- Cs2CaCdSb2 in P-4m2: PBEsol effective mass of electrons 0.14 m0
- Mg2CaBN3 in P6_3/mmc: HSE12 average volume per atom 14.3 Å³/atom